Simulation summary

formula  symmetry  functional  remark  result
(10-10)-oriented Pt8GeB3 surface  P-3m1  r2SCAN meta-GGA  perhaps lowered by a distortion  E_surf 1.18 J m⁻²
(010)-oriented MgZn2O3 surface  Cc  RPBE  -  RPBE adsorption energy of H 0.22 eV; RPBE Ead(H2O) -1.03 eV; E_ads(H) − E_ads(H2O) (RPBE) 1.25 eV